First-principles data

compound, case, functional, result
β-Si3N4(0001) covered with OH (6.0 nm⁻²) and NH (6.0 nm⁻²), "recoil ejection of Si(OH) from the surface, kick along the outward normal to the group Si(OH) as a whole, which has 3 Si-N bonds to the surface and whose Si lies 1.31 Å below the highest atom, 1.50 nm² cell at 0 K, one trajectory after a recoil of 22.09 eV", r2SCAN molecular dynamics, "mag. moment on the Si(OH) (atomic spheres, 59.42 fs) 0.01 μB; mag. moment on the Si(OH) (atomic spheres, 72.65 fs) 0.02 μB; mag. moment on the Si(OH) (atomic spheres, 87.98 fs) 0.16 μB"
"Si(100)-(2×1), with one OH and one H on each dimer, and every OH on the same side of the row", "recoil ejection of Si(OH) from the surface, kick along the outward normal to the group Si(OH) as a whole, which has 3 Si-Si bonds to the surface and whose Si lies 2.04 Å below the highest atom, 1.18 nm² cell at 0 K, one trajectory after a recoil of 8.674 eV", r2SCAN molecular dynamics, "mag. moment on the Si(OH) (atomic spheres, 8.67 fs) 0.00 μB; mag. moment on the Si(OH) (atomic spheres, 19.17 fs) 0.00 μB; mag. moment on the Si(OH) (atomic spheres, 29.67 fs) 0.01 μB; mag. moment on the Si(OH) (atomic spheres, 43.17 fs) 0.02 μB; mag. moment on the Si(OH) (atomic spheres, 59.67 fs) 0.00 μB; mag. moment on the Si(OH) (atomic spheres, 79.17 fs) 0.00 μB"